| crystal | space group | case | expt. | method | T_C from linear-response J_ij [K] |
|---|---|---|---|---|---|
| spinel Mn ferrite | Fd3̄m | transition: Curie | Curie temperature = 300 °C (polycrystal) | r2SCAN linear response, Monte Carlo | 835 |